First-principles data

| compound | space group | system | theory | remark | result |
|---|---|---|---|---|---|
| NbCrMo₂C₂N₂ | P-3m1 | +3% uniaxial strain along [11-20], other dimensions held | r2SCAN | - | density of electronic states g(E) within roughly 0.4 eV on either side of the Fermi level 0.410 states/eV per atom; ΔE vs. the undeformed cell 15.03 meV atom⁻¹; uniaxial normal stress (compression negative) 15.84 GPa |
| Hf2Sn3Te10 | P-3m1 | - | rev-vdW-DF2 | - | density of electronic states g(E) within roughly 0.4 eV on either side of the Fermi level 0.455 states/eV per atom |
| Nb3Mo13 | Amm2 | - | mBEEF | - | density of electronic states g(E) within roughly 0.4 eV on either side of the Fermi level 0.539 states/eV per atom |
| Sn₅Pb₄Si₃ | P3m1 | at 1 GPa | HSE06 | - | density of electronic states g(E) within roughly 0.4 eV on either side of the Fermi level 0.126 states/eV per atom |
| TiNb2AlC2 | P63/mmc | +3.38% shear strain between [1-100] and [0001] | r2SCAN | - | density of electronic states g(E) within roughly 0.4 eV on either side of the Fermi level 0.288 states/eV per atom; ΔE vs. the undeformed cell 7.205 meV atom⁻¹; σ_shear 5.211 GPa |
| Au₈Ba₂Bi₃Sb | Pm | - | PBEsol | - | density of electronic states g(E) within roughly 0.4 eV on either side of the Fermi level 0.314 states/eV per atom |
| Ni9AlSn2 | P4/mmm | - | PBEsol | - | density of electronic states g(E) within roughly 0.4 eV on either side of the Fermi level 0.966 states/eV per atom |
| W₂VSnS₈ | Imm2 | -2.25% biaxial strain in the (010) plane, other dimensions held | BEEF-vdW | - | density of electronic states g(E) within roughly 0.4 eV on either side of the Fermi level 0.243 states/eV per atom; degree of spin polarisation around EF 31.75 %; maximum local spin moment 1.164 μB |
| Fe9O10 | P-1 | - | PBEsol | not the ground state | density of electronic states g(E) within roughly 0.4 eV on either side of the Fermi level 0.715 states/eV per atom; degree of spin polarisation around EF -53.75 %; maximum local spin moment 3.618 μB |
| PdPtNi₂Si₄ | P1 | - | r2SCAN | - | density of electronic states g(E) within roughly 0.4 eV on either side of the Fermi level 0.295 states/eV per atom |
| Ru₂SiGe | P3m1 | - | PBEsol | doubtful | density of electronic states g(E) within roughly 0.4 eV on either side of the Fermi level 0.220 states/eV per atom |
| Sr4In4AsP3 | Pm | - | SG4 | - | density of electronic states g(E) within roughly 0.4 eV on either side of the Fermi level 0.223 states/eV per atom |
| Sc₆TeSe₄ | C2/m | - | HISS | - | density of electronic states g(E) within roughly 0.4 eV on either side of the Fermi level 0.397 states/eV per atom |
| PtCoNi2Si8 | R-3m | at 6 GPa | rSCAN | - | density of electronic states g(E) within roughly 0.4 eV on either side of the Fermi level 0.183 states/eV per atom |
| Cu₃AsSe₄ | Pmm2 | - | TM | - | density of electronic states g(E) within roughly 0.4 eV on either side of the Fermi level 0.534 states/eV per atom |
| Co₂AlSi | Fm-3m | spins ferromagnetic | HSEsol | - | density of electronic states g(E) within roughly 0.4 eV on either side of the Fermi level 0.192 states/eV per atom; degree of spin polarisation around EF 32.41 %; Voigt–Reuss–Hill shear modulus 122.6 GPa; E_VRH 311.2 GPa; elastic stiffness coefficient c11 368.1 GPa; elastic stiffness coefficient c12 152.9 GPa |
| Ag₂MnGaSe₄ | Ama2 | - | TM | - | density of electronic states g(E) within roughly 0.4 eV on either side of the Fermi level 0.396 states/eV per atom; degree of spin polarisation around EF 42.01 %; maximum local spin moment 4.090 μB |
| Ir₂HgGa | Fm-3m | - | MS-B86bl | doubtful | density of electronic states g(E) within roughly 0.4 eV on either side of the Fermi level 0.415 states/eV per atom |
| Ni₃Ag₆InSb | Cm | - | PBEsol | - | density of electronic states g(E) within roughly 0.4 eV on either side of the Fermi level 0.520 states/eV per atom |
| SrLaCu2Ge12 | I4/mmm | +1% biaxial strain in the (100) plane, other dimensions held | PBEsol | - | density of electronic states g(E) within roughly 0.4 eV on either side of the Fermi level 0.452 states/eV per atom; ΔE vs. the undeformed cell 1.398 meV atom⁻¹; average in-plane stress (σxx + σyy)/2 (tensile > 0) 1.221 GPa |
| HfTiSe₂Te₂ | P3m1 | - | LDA | doubtful: the average over energy may be far from the value at the Fermi level itself, and can even change the other way | density of electronic states g(E) within roughly 0.4 eV on either side of the Fermi level 0.420 states/eV per atom |
| Hf₅Si₃ | P6₃/mcm | - | HSE06 | - | density of electronic states g(E) within roughly 0.4 eV on either side of the Fermi level 0.321 states/eV per atom |
| AgNi8In3 | R3m | at 2.5 GPa | r2SCAN | - | density of electronic states g(E) within roughly 0.4 eV on either side of the Fermi level 1.016 states/eV per atom |
| ZrB₁₂ (zirconium dodecaboride) | Fm-3m | +2% biaxial strain in the (001) plane | HSE06 | - | density of electronic states g(E) within roughly 0.4 eV on either side of the Fermi level 0.088 states/eV per atom; ΔE vs. the undeformed cell 10.39 meV atom⁻¹; average in-plane stress (σxx + σyy)/2 (tensile > 0) 10.52 GPa |